Simulation summary

Within GGA-PBEsol, a two-dimensional crystal of HfSnS4 is found to have a lattice constant a of 3.612 Å, a lattice constant b of 6.342 Å, a mean distance to the nearest neighbour of 2.540 Å, a height between the outermost atoms of 2.925 Å, a shortest distance from S to its first shell of neighbours of 2.533 Å and a longest distance from S to its first shell of neighbours of 2.612 Å.